DFT results

amorphous TiO2 with 4.1 OH per nm², reaction HfCp(OMe)3 → Hf(C5H5)(OMe)2* + OMe* (HfCp(OMe)3 = (cyclopentadienyl)trimethoxohafnium), 1.46 nm² cell | optB88-vdW//r²SCAN+rVV10 (remark: r2SCAN+rVV10 missed its lab check on barriers; one patch of a glass that a learned potential made; the saddle may be that of another motion) | E_a from the adsorbed state: 0.61 eV | transition-state energy referenced to the reactants at infinite separation: -1.62 eV
α-cristobalite SiO2(101) with 4.9 Si-H per nm², etch step (*O)3SiH + HF(g) + HF(g) → (*O)2SiHF + *OH + HF(g) (HF breaking the Si-O back bond, with a second HF as the proton's relay), supercell cross-section 1.63 nm² | rev-vdW-DF2//r²SCAN+rVV10 (remark: r2SCAN+rVV10 missed its lab check on barriers) | energy barrier from the adsorbed reactants to the transition state: 0.81 eV | ΔE‡ measured from the separated reactants: 0.11 eV | E_a,rev (from adsorbed products): 0.28 eV | overall reaction barrier, taken as the greatest climb from any state to a later one on the energy profile including desorption: 0.85 eV
clean TiN (100) facet, reaction Ru(dmbd)(CO)3 → Ru(dmbd)(CO)2* + CO* (Ru(dmbd)(CO)3 = tricarbonyl(2,3-dimethylbutadiene)ruthenium) at a full inhibitor layer of butylphosphonic acid (bound by BuPO3H2 → PC4H10O3* + ½ H2; 5.6 per nm²), less one molecule per cell,, simulation cell cross-section 1.78 nm² | rev-vdW-DF2//r²SCAN+rVV10 (remark: not checked against measurements; from a constrained structure, not a true saddle; its electronic state is in doubt) | E_a from the adsorbed state: 4.89 eV
bare W(110) slab, reaction HfCl4 → HfCl3* + Cl*, simulation cell cross-section 1.13 nm² | optB88-vdW//r²SCAN+rVV10 (remark: r2SCAN+rVV10 missed its lab check on barriers) | E_a from the adsorbed state: 0.26 eV | transition-state energy referenced to the reactants at infinite separation: -2.44 eV